First-principles data

Fe3Si (space group Pm-3m, cubic), (111) surface, 6.2 Å film | PBE (remark: doubtful) | near-Fermi-level density of states (DOS, window half-width ≈ 0.2 eV): 0.665 states/eV per atom | spin polarisation of the electronic states near the Fermi level: -14.54 %
NaSn2As2 (space group R-3m, rhombohedral), (11-20) surface, 4.1 Å film | PBE | near-Fermi-level density of states (DOS, window half-width ≈ 0.2 eV): 0.473 states/eV per atom
CoNiSi4 (space group C2/m, monoclinic), (001) surface, 19.3 Å film | PBEsol | near-Fermi-level density of states (DOS, window half-width ≈ 0.2 eV): 0.286 states/eV per atom
WGe2 (space group I4/mmm, tetragonal) | PBE | near-Fermi-level density of states (DOS, window half-width ≈ 0.2 eV): 0.309 states/eV per atom | avg. Fermi velocity vF: 4.637 10⁵ m/s
CuS2 (space group Pa-3, cubic), (001) surface, 5.7 Å film | PBE | near-Fermi-level density of states (DOS, window half-width ≈ 0.2 eV): 0.815 states/eV per atom
In2GaAs2Sb (space group P3m1, trigonal) | LDA | near-Fermi-level density of states (DOS, window half-width ≈ 0.2 eV): 0.077 states/eV per atom
TiW7 (space group Cmmm), (010) surface, 4.5 Å film | PBEsol (remark: doubtful) | near-Fermi-level density of states (DOS, window half-width ≈ 0.2 eV): 1.261 states/eV per atom
cubic TiH2, (111) surface, 17.9 Å film | optB88-vdW | near-Fermi-level density of states (DOS, window half-width ≈ 0.2 eV): 0.686 states/eV per atom
CaGa2, thin film exposing the (10-10) face, about 8 Å thick | PBEsol (remark: doubtful) | near-Fermi-level density of states (DOS, window half-width ≈ 0.2 eV): 0.729 states/eV per atom
LiNiO2 (space group I41/amd) | PBEsol | near-Fermi-level density of states (DOS, window half-width ≈ 0.2 eV): 0.318 states/eV per atom
TaNbAsP (space group Imm2), (010) surface, 6.8 Å film | rev-vdW-DF2 | near-Fermi-level density of states (DOS, window half-width ≈ 0.2 eV): 0.596 states/eV per atom
BaSi (space group Cmcm, orthorhombic), (001) surface, 10.2 Å film | PBEsol | near-Fermi-level density of states (DOS, window half-width ≈ 0.2 eV): 0.764 states/eV per atom
CuMnAs (space group P4/nmm, tetragonal), (100) surface, 5.3 Å film | PBE (remark: not the ground state) | near-Fermi-level density of states (DOS, window half-width ≈ 0.2 eV): 0.657 states/eV per atom | spin polarisation of the electronic states near the Fermi level: -17.19 % | maximum spin magnetic moment on a single atom: 3.344 μ_B
rutile VO2 (space group P42/mnm), (001) surface, 7.0 Å film | PBE | near-Fermi-level density of states (DOS, window half-width ≈ 0.2 eV): 0.447 states/eV per atom | spin polarisation of the electronic states near the Fermi level: 90.68 % | maximum spin magnetic moment on a single atom: 0.936 μ_B
ZrTiSi4 (space group Amm2, orthorhombic) | rVV10 | near-Fermi-level density of states (DOS, window half-width ≈ 0.2 eV): 0.230 states/eV per atom
ZnSnBi2 (space group R3m, rhombohedral), (11-20) surface, 6.9 Å film | PBE+D3(BJ) | near-Fermi-level density of states (DOS, window half-width ≈ 0.2 eV): 0.583 states/eV per atom
HfNbCN (space group P-6m2), (11-20) surface, 3.7 Å film | PBE (remark: doubtful) | near-Fermi-level density of states (DOS, window half-width ≈ 0.2 eV): 0.308 states/eV per atom
Ta2NbGe6 (space group C222, orthorhombic), (001) surface, 6.8 Å film | r²SCAN | near-Fermi-level density of states (DOS, window half-width ≈ 0.2 eV): 0.908 states/eV per atom
Co2Al (space group P-3m1, trigonal), (11-20) surface, 4.0 Å film | r²SCAN | near-Fermi-level density of states (DOS, window half-width ≈ 0.2 eV): 0.746 states/eV per atom | spin polarisation of the electronic states near the Fermi level: -47.30 % | maximum spin magnetic moment on a single atom: 1.868 μ_B
TaMo3N4 (space group C2/m), (010) surface, 4.3 Å film | PBEsol | near-Fermi-level density of states (DOS, window half-width ≈ 0.2 eV): 0.615 states/eV per atom
full-Heusler VMn2Al | r²SCAN+rVV10 (remark: doubtful) | near-Fermi-level density of states (DOS, window half-width ≈ 0.2 eV): 0.527 states/eV per atom | avg. Fermi velocity vF: 3.423 10⁵ m/s | spin polarisation of the electronic states near the Fermi level: 11.18 % | maximum spin magnetic moment on a single atom: 2.911 μ_B; vs observed: ordered moment = 1.5 μB (L21, for Mn, 298 K, neutron powder diffraction)
FeCoMn2 (space group F-43m, cubic) | PBEsol | near-Fermi-level density of states (DOS, window half-width ≈ 0.2 eV): 1.068 states/eV per atom | avg. Fermi velocity vF: 1.659 10⁵ m/s | spin polarisation of the electronic states near the Fermi level: 65.37 % | maximum spin magnetic moment on a single atom: 2.659 μ_B
NbW (space group P21/m, monoclinic), (001) surface, 21.2 Å film | PBE | near-Fermi-level density of states (DOS, window half-width ≈ 0.2 eV): 0.769 states/eV per atom
ScSbSeTe2 (space group R3m), sheet, 3 layers | PBE+D3(BJ) (remark: doubtful) | near-Fermi-level density of states (DOS, window half-width ≈ 0.2 eV): 0.208 states/eV per atom